DFT results

formula; symmetry; system; method; remark; net moment [μB/atom]
ZnO; -; (10-10) film, about 11 Å thick, with Cu for the outermost Zn; WC; -; 0.00
Co₂NiPt₂CuAl₆; Pmm2; -; PBE; -; 0.09
MnP-type CrP; Pnma; (100) surface, 8.0 Å film; PBE; doubtful; 0.00
NiPt; R-3m; (11-20) face, 9.4 Å film; LDA; -; 0.54
TiRuO₄; Cmmm; (010) face, 9.9 Å film; r²SCAN; -; 0.33
VTaO₄; Cmmm; -; PBE; -; 0.33
K2MnF4; I4/mmm; (001) surface, 13.1 Å film; LDA; -; 0.71
MnFe₂Co₂; Immm; (001) face, 18.4 Å film; r²SCAN+rVV10; -; 2.41
TaMn₂Al; Fm-3m; -; LDA; -; 0.49
NaLiCr₂F₈; Immm; -; HSEsol; -; 0.50
Fe₃CoPdNi; Amm2; (010) face, 5.5 Å film; PBEsol; -; 1.92
FePd; R-3m; (10-10) face, 6.3 Å film; PBE; -; 1.66